Computed values

We ran r2SCAN on the (110) surface of FrInO2 (space group I-42d) (15.7 Å film) and found that its valence band maximum below the vacuum level is 4.62 eV.